First-principles data

Within r²SCAN+rVV10, the etch step *RuO + *F → RuOF(g) (the Ru is an adatom, and takes F from the terrace) on Ru(10-10) with 1.1 F per nm² on its terrace (0.92 nm² cell) (remark: its electronic state is in doubt; r2SCAN+rVV10's magnetism here may be an artefact; the open-shell product is less sure) is found to have a ZPE correction to the reaction energy toward the non-interacting products of -0.04 eV.

A C atom (in C12H31GaN3; bonded to 2 H, N and C; C-N 1.47 Å, C-C 1.52 Å; one of 4 alike) of reacted Ga(NEt2)3 (turned into C12H31GaN3 (with H from the slab, on O)) on α-cristobalite SiO2(101) with 4.9 single silanols per nm² (coverage 0.61 per nm²) was studied in PBEsol ΔSCF on r²SCAN+rVV10 geometries (remark: not checked against measurements; other products may be lower), where its core-level C 1s binding-energy shift (relative to C bonded to 2 H, N and C in gaseous Ga(NEt2)3) equals 0.12 eV.

Interstitial Ru in wurtzite GaN (P63mc) (charge +1, spin 1/2, about Cs symmetry, nucleus: N with 4 Ga at 1.90 to 2.07 Å and 1 Ru at 2.33 Å, 2.33 Å from the atom with the most spin) was studied in hybrid DFT (HSE06) (remark: this charge is never the stable one), where its isotropic hyperfine parameter A_iso of ¹⁴N equals 43.8 MHz, its axial part b of the ¹⁴N hyperfine interaction (A∥ = a_iso + 2b) equals 3.48 MHz, its ¹⁴N nuclear quadrupole coupling constant equals 0.66 MHz, its quadrupole asymmetry parameter equals 0.18, its integrated spin magnetization in the atom's Voronoi volume equals 0.080 electrons and its atomic s spin population ρ_s (PAW sphere) equals 0.014 electrons.

extra O atom at an interstitial site near the amorphous HfO2/amorphous In3GaZn2O8 interface (4.3 Å into the amorphous In3GaZn2O8 from interface 2, bonded to 2 In + 2 Zn at charge +2, bonded to 3 In + 1 Zn at charge -2, Fermi level at the VBM of amorphous In3GaZn2O8, against O2 molecules) was studied in hybrid DFT (HSE06) (remark: one site in one model; the defect moves or rebonds away from this site; its depth differs with its charge; not checked against measurements), where its formation energy, charge state +2 equals -0.89 eV.

Within PBEsol ΔSCF on r²SCAN+rVV10 geometries, a C atom (in C4F5; bonded to 2 C, and to O of the surface) of reacted hexafluorobutadiene (split into C4F5 (on O) and F (on Hf)) on aminated (001) surface of monoclinic HfO2 with 3.8 bridging NH2 and 3.8 bridging OH groups per nm² (adsorbed at an areal density of 0.95/nm²) (remark: its lab check passed, but had no case like this; the surface is metastable, as it has a lower form; other products may be lower) is found to have a binding energy E_b of the carbon 1s level with respect to the vacuum level of the surface without adsorbates (calibrated to one measured line) of 291.04 eV.

Within r²SCAN on HSE06 geometries, C on N's site next to a vacancy of B in h-BN (P63/mmc) (at the measured lattice, charge -1, spin 1/2, about C1 symmetry, nucleus: N with 3 B at 1.42 to 1.63 Å, part of the defect, 2.82 Å from the atom with the most spin) (remark: a lower, rearranged state exists; in a test radical the isotropic part was over 25% off the all-electron value) is found to have an isotropic hyperfine parameter A_iso of ¹⁴N of 0.17 MHz and an axial part b of the ¹⁴N hyperfine interaction (A∥ = a_iso + 2b) of 0.33 MHz.

solid Sr(diglyme)(C2H12B2N)2 (C2H12B2N has SMILES [BH3-][N+]([BH3-])(C)C) (Pnma molecular solid, Z = 4, packing assumed isostructural with the Ca analogue (hypothetical)) was studied in rev-vdW-DF2, where its Sr-O bond length (avg.) equals 2.595 angstrom, its Sr-B bond length (avg.) equals 2.977 angstrom, its minimum intermolecular H–H distance equals 2.03 angstrom, its closest intermolecular B···H contact equals 2.74 angstrom and its closest intermolecular C···H contact equals 2.85 angstrom.

An O atom (neighbours Ga at 1.80 Å (which has 4 O), Ga at 1.85 Å (4 O), In at 2.39 Å (6 O)) in a-InGaO (In:Ga = 1:2) (undefected host, quenched structure no. 6) was studied in HSE06 ΔSCF on r²SCAN geometries (remark: not checked against measurements; a learned potential made the glass), where its oxygen 1s core-level binding energy minus its mean value in the film without defects equals 0.13 eV.

An O atom (neighbours Ga at 1.87 Å (which has 4 O), Ga at 1.87 Å (4 O), In at 2.20 Å (3 O); 3.92 Å from the defect) at an O vacancy holding one H (charge 0; as H on metal; the missing O was bonded to 1 In and 2 Zn; nearest metals Zn at 1.6 Å, Zn at 2.0 Å, In at 2.1 Å, Zn at 3.8 Å and In at 4.0 Å) in low-density amorphous structure of InGaZnO4 at 5.24 grams per cubic centimetre was studied in HSE06 on r²SCAN geometries (remark: a learned potential made the glass; it may ionize in a larger cell; this form is never the stable one in HSE06), where its s contribution to the local spin moment in the PAW sphere equals 0.013 electrons and its α minus β p-electron population in the atom's PAW sphere equals 0.040 electrons.

An O atom (neighbours Ga at 1.88 Å (which has 5 O), Ga at 1.90 Å (4 O), Ga at 1.98 Å (6 O), Zn at 2.48 Å (4 O); 2.59 Å from the defect) at interstitial H (charge -1; as H on metal; nearest metals Zn at 1.7 Å, Ga at 1.7 Å, Zn at 2.5 Å, Ga at 2.9 Å and Ga at 3.1 Å) in a-GaZnO (Ga:Zn = 5:1) was studied in HSE06 ΔSCF on r²SCAN geometries (remark: not checked against measurements; a learned potential made the glass; usually not the lowest form at this charge; without the cell's charged background, about 0.2 eV higher per unit of positive charge), where its oxygen 1s core-level binding energy minus its mean value in the film without defects equals -1.11 eV.

Within hybrid DFT (HSE06), an O vacancy holding one H (charge 0; as H on metal; the missing O was bonded to 1 In and 2 Ga; nearest metals Ga at 1.7 Å, Ga at 2.1 Å, In at 3.0 Å, Ga at 3.2 Å and Ga at 3.3 Å) in In-Ga-Zn oxide (amorphous, 1:4:1 metal atomic ratio) (remark: not checked against measurements; a learned potential made the glass; it may ionize in a larger cell) is found to have an E(q) − [E(q+1) + E(q−1)]/2 (positive means charge state q is never stable) of 1.69 eV.

the aqueous conversion of [Sc(C3H3O4)(H2O)5]²⁺ (pentagonal bipyramidal, singlet, ligand bound by 2 carboxyl O, protonated at carboxyl O) to [Sc(C3H3O4)(H2O)4]²⁺ (octahedral, singlet, ligand bound by 2 carboxyl O, protonated at carboxyl O) (balanced by liquid water; ligand, in any protonation state: malonate) was studied in LC-ωPBE-D3(BJ)/SMD//B3LYP-D4 with no outer waters (remark: not checked against measurements), where its ΔG°(25 °C) equals 1.0 kJ/mol.

One impact of a neutral 15 eV Ar atom on Br/Si(100)-(2×1) (two Br per dimer, one on each atom) (incidence angle 0° from the normal, aiming point displaced 0.1 Å from the centre of the widest gap between the outermost atoms, closest approach of the incident line 1.90 Å to Si 1.2 Å down and 0.15 Å to Si 2.5 Å down from the top, substrate temperature 0 K, depths taken below the uppermost host atom, with negative values above it) was studied in r²SCAN molecular dynamics (remark: the total energy wasn't well conserved; one trajectory, not a mean), where its increase in potential energy at t = 163.8 fs equals 12.12 eV, its increase in potential energy at t = 370.8 fs equals 8.86 eV and its increase in potential energy at t = 577.5 fs equals 5.99 eV.

gaseous SeH(NHtBu) (name: (tert-butylamido)hydridoselenium) was studied in r²SCAN-D4//ωB97X-D3(BJ) (remark: not checked against measurements; the ion is at best metastable), where its adiabatic IE equals 7.49 eV.

AlH2(CH3) adsorbed on Al-terminated Ni2Al3(10-11) was studied in r²SCAN+rVV10//rev-vdW-DF2 (remark: the same calculation in rev-vdW-DF2 missed its lab check), where its E_ads (negative if bound) equals -2.61 eV and its energy of formation from Al(s), CH4(g) and H2(g) equals -0.86 eV.

Within rev-vdW-DF2, the reaction SiH3Cl* → SiH3* + Cl* on Si-terminated PtSi(011) (axes b < a < c) precovered with 3.8 CH3 per nm² (lateral cell area: 1.58 nm²) is found to have a stretched Si-Cl bond length in the TS geometry (bond breaking) of 2.42 angstrom, an absolute value of the transition-state imaginary frequency, frozen slab of 217 cm⁻¹, a net QTAIM charge on the adsorbate in the transition state of -0.18 e and a ZPE correction to the forward barrier of -0.05 eV.

one B atom on free-standing monolayer 1H-WS2 with one S vacancy in the upper face (where it lands from below) was studied in rev-vdW-DF2 on r²SCAN+rVV10 geometries (remark: bonds of the sheet break open), where its total spin magnetic moment equals 1 μB.

SnF3–OSn(OH)3 + H3O⁺(aq) (Sn–O acid hydrolysis, SnO2 cluster model) (reactants plus 3 explicit H2O, etchant conc. 1 M, hydrolysis route) was studied in PBE0-D3(BJ)/SMD//B3LYP-D4 (remark: this method missed its lab check; the metal has fewer neighbors than in many solids, so may react far more easily than its film; the metal may hold too few waters; ωB97M-V's barriers on metals are below measured ones; forms with a further bridge, which can be much lower, were left out), where its Gibbs free energy barrier at 25 °C (largest rise from the reactants or any preceding minimum) equals 59.7 kJ/mol and its per-bond log10 TST rate (rate in s⁻¹) for 1 M etchant at T = 25 °C equals 2.3.

a shorted metal-ferroelectric-metal structure of Pca2_1 Hf0.5Zr0.5O2(001) with O-terminated IrO2(100) as top and bottom electrodes (8 cation planes thick, ordered alloy, rutile IrO2 strained to fit the film, abrupt single-domain model, polarization counted from cubic fluorite, with 1 O removed for each outermost cation at its top interface, polarized away from the top interface) was studied in PBEsol with a finer k-mesh on r²SCAN+rVV10 geometries (remark: the same calculation in HSE06 missed its lab check; an electrode reconstructed), where its electron injection barrier at the electrode from which the polarization points away equals 2.03 eV, its electron SBH at the interface on the head side of the polarization vector equals 1.15 eV, its p-type Schottky barrier with polarisation pointing away from the interface equals 1.98 eV and its p-type Schottky barrier with polarisation pointing towards the interface equals 2.86 eV.

Be on Al's site next to a vacancy of As in zinc-blende AlAs (F-43m) (in its lowest form at each charge) was studied in DFT (r2SCAN) (remark: not checked against measurements), where its defect relaxation volume for q = 0 equals -21.3 Å3, its strain derivative of the formation energy in charge state 0 under tensile biaxial strain in the (001) plane equals 106 meV/%, its dE_f/dε for uniaxial stress ∥ [110] (ε > 0 in tension, q = 0, min. over orientations) equals 19 meV/% and its rate of change of the formation energy with uniaxial-stress tensile strain along [110], q = 0, highest value over orientations equals 85 meV/%.

Substitutional Fe on the Zn site at the Se-core 30° Shockley partial in cubic zinc selenide ZnSe (F-43m) (Burgers vector 1/6⟨112⟩ on the (111) glide plane, line ∥ ⟨110⟩, lowest core energy found, defect spacing 16.0 Å along the line) was studied in HSE06 on r²SCAN geometries (remark: the same calculation in r2SCAN missed its lab check in Si), where its defect–dislocation interaction energy at defect charge q = 0, with attraction counted as positive equals 0.14 eV and its defect–dislocation interaction energy at defect charge q = +1, with attraction counted as positive equals 0.85 eV.

Mo(211) + 12.4 N/nm² (adsorbed on the bare surface) (A = 0.97 nm² per surface cell) was studied in r²SCAN+rVV10 (remark: a rebuilt layer, which a real surface needn't reach; r2SCAN+rVV10's magnetism here may be an artefact), where its mean Bader charge per added nitrogen atom bonded to 3 Mo equals -1.25 e and its mean N-Mo bond length for added N bonded to 3 Mo equals 1.994 angstrom.

the reaction IrCp(CO)2* → Ir(CO)2* + (Cp)* on Ir(100) was studied in harmonic transition-state theory on optB88-vdW//rev-vdW-DF2 (remark: the same calculation in rev-vdW-DF2 missed its lab check on barriers; an adsorbate's ring lies on the surface, and has nearly left its metal; it probably has a faster way to split), where its log₁₀ of the forward rate constant k_f (s⁻¹) at 200 °C equals 6.4, its log₁₀ of the forward rate constant k_f (s⁻¹) at 300 °C equals 7.6 and its log₁₀ of the forward rate constant k_f (s⁻¹) at 400 °C equals 8.5.

A Ga atom (with a share of the trapped electrons; neighbours O at 1.96, 1.98 and 2.01 Å; H at 1.76 Å; nearest metal Ga at 2.43 Å; 1.36 Å from the defect) at an O vacancy holding one H (charge -1; as H on metal; the missing O was bonded to 2 Ga and 1 Zn; nearest metals Ga at 1.4 Å, Ga at 2.1 Å, Zn at 2.6 Å, Ga at 2.9 Å and Ga at 3.1 Å) in In-Ga-Zn oxide (amorphous, 1:2:1 metal atomic ratio) was studied in DFT (r2SCAN) (remark: such values missed their lab check; a learned potential made the glass; it may ionize in a larger cell; metals trap two of the electrons, and in HSE06 such forms are almost never as stable as charge +1), where its ⁷¹Ga quadrupolar coupling constant C_Q equals 14.3 MHz and its η (EFG) equals 0.58.